La2YScO6 (R3) by LAK => cell volume per atom 15.6 Å3/atom
RhBiS2 (R-3m), Mn substituting for Rh, 25% Mn by optB86b-vdW (remark: doubtful) => total spin moment per cell 3.639 Bohr magnetons